Calculated properties

## LaAgTi2O6 (R3)
r²SCANh results
net magnetic moment: 0.00 μB per atom

## triclinic Ba₄Bi₂Cd₂O₁₀(O₂) (P1, triclinic), (110) slab
r2SCAN results
remark: may be polar
surface energy: 0.73 J/m²

## Hf3Ta7C6 (R-3m)
r2SCAN results
net magnetic moment: 0.00 μB per atom

## Cu2MgSnSe4 (I-4)
r2SCAN results
lattice thermal conductivity along a at 300 K by the Boltzmann equation in r2SCAN: 4.47 W/(m K)
lattice thermal conductivity along b at 300 K by the Boltzmann equation in r2SCAN: 4.47 W/(m K)
lattice thermal conductivity along c at 300 K by the Boltzmann equation in r2SCAN: 4.71 W/(m K)
free path beyond which half of the heat is carried at 300 K by the Boltzmann equation in r2SCAN: 174.6 nm
mean lattice thermal conductivity with one isotope of each element at 300 K by the Boltzmann equation in r2SCAN: 4.59 W/(m K)
share of the heat-carrying phonons' scattering that is by four-phonon collisions in r2SCAN at 300 K: 15 %